[MS-B86bl] ZrCuSi2 (P4/nmm, no. 129): E_f = -0.5 eV/atom
[r²SCAN] AgAlSe2 (P-4m2, no. 115): E_f = -0.7 eV/atom
[r²SCAN] Mo4Cu (I4/m, no. 87): E_f = 0.2 eV/atom
[optB88-vdW] Ba2MgB2S6 (C2/m) (remark: doubtful: it includes the strain energy of another functional's geometry): E_f = -1.5 eV/atom
[r²SCAN] Ti2Al5Ag (Amm2): E_f = -0.3 eV/atom
[r²SCAN] Hf2Ru (P-3m1, no. 164): E_f = -0.3 eV/atom
[r2SCAN+D3(BJ)] Si2SeS3 (P21): E_f = -0.7 eV/atom
[r²SCAN] Hg4ZnSSe4 (R3m, no. 160): E_f = -0.3 eV/atom